Calculated properties

Crystal; Space group; System; Functional; Result
carbon diselenide (CSe₂); P4₂/mnm; at p = 1 GPa; SOGGA; theoretical direct band gap 1.998 eV
Co₈Fe; I4/mmm; -; EAM (force field); mean atomic volume 11.2 A^3/atom
MoRh8; I4/mmm; -2% biaxial strain in the (001) plane; PET-OMAD-S (machine-learned potential); mean atomic volume 13.3 A^3/atom
Ga₅IrU; P4/mmm; uniaxially strained by +0.5% along [100]; SevenNet-0 (machine-learned potential); "strain energy per atom 0.136 meV/atom; axial stress under uniaxial loading (tensile positive) 0.501 GPa"